* In$_5$Ga$_2$As$_3$Sb$_4$ (space group Cm), Zn$_{Ga}$ (next to 1 As and 3 Sb), 1 of 6 replaced: HSE06 hybrid DFT computed E$_{LUMO}$ − E$_{HOMO}$ 0.000 eV
* Y$_3$MnAl$_3$Ge$_2$ (space group P$\bar{6}$2m), Vac$_{Y}^{×}$, simulation box of 27 atoms: SOGGA (remark: not the ground state) DOS within ~0.4 eV of E$_F$ 0.514 states/eV per atom, spin polarization near the Fermi level -43.41 %, largest local magnetic moment (spin contribution) 2.866 Bohr magnetons
* Nb3Se4 (space group P63/m), (0001) surface, 8.6 Å film: PET-OMat-S (machine-learned potential) γ$_{surf}$ 0.9 J m-2
* V$_4$CP$_2$N (space group P$\bar{3}$m1): optB88-vdW DOS within ~0.4 eV of E$_F$ 0.648 states/eV per atom
* Au$_2$AgInSb (space group P3m1): HSE06 hybrid DFT DOS within ~0.2 eV of E$_F$ 0.321 states/eV per atom
* Sr$_2$ZnPAs (space group Cmc2$_1$): DFT (PBEsol) m$_e$* 0.14 m₀
* Mn$_6$Fe$_3$Co$_2$Ni (space group Cm): DFT (PBEsol) DOS within ~0.4 eV of E$_F$ 1.322 states/eV per atom, mixing energy relative to Mn$_2$FeNi and Mn$_2$FeCo in the Cm structure 0.286 meV atom⁻¹
* Y$_4$ScCu$_5$ (space group P4/mmm), (101) surface, film thickness 13.3 Å: HSE12s computed E$_{gap}$ 0.0 eV
* Al$_2$Si$_2$P$_3$Br$_3$ (space group P31m), 2D sheet, 3 monolayers: rev-vdW-DF2 (remark: doubtful) E$_{vac}$ − E$_{CBM}$ 4.5 eV
* La5Rh2Ge (space group Fmmm), neutral La-on-Rh antisite, 32-atom cell: r2SCAN meta-GGA mean radial displacement of the defect's first coordination shell (positive outward) 0.183 Å, maximum host-atom displacement 0.367 Å
* Cr$_2$ZrS$_4$ (space group C2/m): PET-OMat-S (machine-learned potential) G$_{Hill}$ 46.52 GPa, Hill-averaged Young's modulus 114.0 GPa, Voigt-Reuss-Hill Poisson ratio ν$_{VRH}$ 0.225, longitudinal wave velocity of the polycrystalline aggregate 5.575 km s⁻¹, shear sound speed (polycrystalline) 3.320 km s⁻¹, Debye temperature (elastic) 416.1 K
* K5AuBi2 (space group R-3m), neutral K-on-Au antisite, 32-atom cell, from the pure elements: HSE06 hybrid DFT (remark: doubtful: it includes the strain energy of another functional's geometry) E$_{form}$ 1.6 eV
* Y$_{12}$Ni$_6$Sn (space group Im$\bar{3}$): DFT (PBEsol) DOS within ~0.4 eV of E$_F$ 0.839 states/eV per atom
* Ca$_4$AuSnN$_2$ (space group Amm2), (010) surface, film thickness 8.7 Å: r2SCAN meta-GGA DOS within ~0.2 eV of E$_F$ 0.454 states/eV per atom
* In$_2$Sb$_2$S$_3$Te$_3$ (space group Pm), 2D sheet, 2 monolayers: r²SCAN+rVV10 (remark: doubtful) WF 5.2 eV
* SrNiF$_6$ (space group R$\bar{3}$m): HISS computed E$_{gap}$ 4.9 eV
* Ni$_4$InSn$_6$ (space group I$\bar{4}$2m), (100) surface, film thickness 10.1 Å: HSE06 hybrid DFT computed E$_{gap}$ 0.0 eV
* Heusler Co$_2$MnGa (space group Fm$\bar{3}$m), Al$_{Ga}$, 1 of 8 replaced: PBEsol+DMFT largest screened d-shell local moment in the paramagnetic phase 3.274 Bohr magnetons, largest instantaneous d-electron local moment 3.488 Bohr magnetons
* MgCd8 (space group I4/mmm): WC computed E$_{gap}$ 0.0 eV
* CaMn4Ge6 (space group I-42m), (001) surface, 13.1 Å film: DFT (PBEsol) DOS within ~0.2 eV of E$_F$ 0.499 states/eV per atom, spin polarization near the Fermi level -51.47 %, largest local magnetic moment (spin contribution) 2.238 Bohr magnetons
* SrCa$_2$Ni$_9$ (space group R$\bar{3}$m): r2SCAN meta-GGA formation enthalpy -0.1 eV atom⁻¹
* Hf5Fe2Au (space group I4/mcm), neutral Au vacancy, 32-atom cell: optB86b-vdW DOS within ~0.4 eV of E$_F$ 0.911 states/eV per atom
* LiCaCoH$_6$ (space group F$\bar{4}$3m): DFT (PBEsol) G$_{Hill}$ 31.76 GPa, Hill-averaged Young's modulus 78.73 GPa, elastic stiffness c11 98.74 GPa, elastic stiffness c12 26.24 GPa, elastic stiffness c44 29.07 GPa
* Rb$_4$AuI$_2$Cl (space group P2/m), F$_{Cl}$, 1 of 4 replaced: HSE06 hybrid DFT a 8.735 Å, lattice parameter b 5.016 Å, c lattice constant 8.726 Å, average distance from the dopant site to its 6 nearest neighbors 3.208 Å, volume change per atom -2.217 %
* ordered PbSe$_{0.5}$Te$_{0.5}$ (space group Pmn2$_1$), (100) surface, film thickness 11.4 Å: DFT (PBEsol) E$_{vac}$ − E$_{CBM}$ 4.1 eV
* NiSnBi (space group R-3m), (11-20) surface, 4.2 Å film: DFT-LDA (remark: doubtful: it includes the strain energy of another functional's geometry) γ$_{surf}$ 0.8 J m-2
* ScNbCo$_2$Sb$_2$ (space group Pmn2$_1$): DFT (PBEsol) G$_{Hill}$ 83.79 GPa, Hill-averaged Young's modulus 211.1 GPa, Voigt-Reuss-Hill Poisson ratio ν$_{VRH}$ 0.260, longitudinal wave velocity of the polycrystalline aggregate 5.712 km s⁻¹, shear sound speed (polycrystalline) 3.253 km s⁻¹
* HfZrSnS$_6$ (space group R3): HSE12 computed E$_{gap}$ 1.7 eV
* CaPtAl (space group Pbcm), (010) surface, film thickness 15.1 Å: BEEF-vdW DOS within ~0.2 eV of E$_F$ 0.378 states/eV per atom
* Sr2Pd4Zn3In (space group P-4m2), neutral Zn vacancy (5-fold site), 30-atom cell, from the pure elements: HSE06 hybrid DFT (remark: doubtful: it includes the strain energy of another functional's geometry) E$_{form}$ 1.2 eV
* Ca$_2$BiAs (space group P4/mmm), (110) surface, film thickness 7.5 Å: HSE06 hybrid DFT DOS within ~0.2 eV of E$_F$ 0.467 states/eV per atom
* ordered CoIn$_{0.25}$Al$_{0.75}$ (space group Pmmm): BEEF-vdW DOS within ~0.4 eV of E$_F$ 0.584 states/eV per atom